First-principles data

Compound  Symmetry  Case  Method  Isotropic ⁷Li hyperfine coupling a [MHz]  Axial ⁷Li hyperfine coupling b (A∥ = a + 2b) [MHz]  Quadrupole coupling eQVzz/h of ⁷Li [MHz]  Net spin on the atom (in its Voronoi cell) [electrons]
monoclinic hafnium oxide  P21/c, monoclinic  Li_{i}–La_{Hf} complex, charge +1, spin 1/2, about C1 symmetry, nucleus: Li with 4 O at 1.83 to 2.02 Å and 3 Hf at 2.58 to 2.75 Å, part of the defect, 2.8 Å from the atom with the most spin  PBEsol on HSE06 geometries  -1.25  1.33  -0.24  -0.003